DFT-LDA gives CuNbO3 [No. 148] (remark: doubtful: it includes the strain energy of another functional's geometry) a formation energy of -2.30 eV atom⁻¹.

MACE-MPA-0 (machine-learned potential) gives Se2SnSr [No. 26] (remark: without LO-TO splitting) a highest optical phonon frequency at Γ of 166 cm⁻¹.

DFT (r2SCAN) predicts that In3Pu [No. 123] (remark: not the ground state) has a density of electronic states g(E) within roughly 0.4 eV on either side of the Fermi level of 0.940 states/eV per atom and a maximum spin magnetic moment on a single atom of 5.242 μB.

PET-MAD-S 1.6 (machine-learned potential) gives C2Ge2TiW3 [No. 156] a formation energy of -0.17 eV atom⁻¹.

PET-OMat-S (machine-learned potential) gives CsNa2SbSe4 [No. 121] a formation energy of -0.80 eV atom⁻¹.

SevenNet-l3i5 (machine-learned potential) gives Bi2GaGe [No. 225] a c11 of 50.34 GPa, a c12 of 50.56 GPa and a c44 of 9.95 GPa.

r²SCAN+SOC gives AuLaZn [No. 62] a density of electronic states g(E) within roughly 0.4 eV on either side of the Fermi level of 0.642 states/eV per atom.

DFT (PBEsol) predicts that LaLuO3 [No. 13] has a unit cell dimension a of 5.841 Å, a length of lattice vector b of 7.407 Å, a c-axis length of 6.558 Å, a volumetric mass density of 8.475 g/cm^3, a mean nearest-neighbour (NN) spacing of 2.235 Å and a conventional unit cell angle β of 91.73 °.

PBEsol+DMFT predicts that MoS2Se2Ti [No. 156] (uniaxial strain ε = -1.5% along [11-20]) has a calculated band-gap energy of 0.00 eV.

HSE06+D3(BJ) gives C12H12N2Te2 [No. 2] a calculated band-gap energy of 2.18 eV.

DD-r²SCANH predicts that CdO3Sn [No. 167] (under biaxial strain of -2% in the (0001) plane) has a strong-absorption onset (α = 10 μm⁻¹) of 4.662 eV, an optical reflectivity at a wavelength of 589 nm of 10.19 %, a n(589 nm) of 1.938, a k at 589 nm of 0.000, a n(193 nm) of 2.122 and a k at 193 nm of 0.356.

hybrid DFT (HSE06) gives Cd4MgSSe4 [No. 160] a calculated direct gap E_g,dir of 1.801 eV.

DFT-LDA predicts that PtS6Sn2 [No. 164] (remark: doubtful: it includes the strain energy of another functional's geometry) has a formation energy of -0.52 eV atom⁻¹.

HSE06+D3(BJ) gives a sheet of Ga4TeSeS2 (-1.5% uniaxial strain along a shortest lattice vector) a calculated direct gap E_g,dir of 2.354 eV.

BLYP gives BaGeIr [No. 129] (remark: doubtful: it includes the strain energy of another functional's geometry) a formation energy of -0.55 eV atom⁻¹.

MACE-MPA-0 (machine-learned potential) predicts that N2OTaY [No. 46] has a formation energy of -1.98 eV atom⁻¹.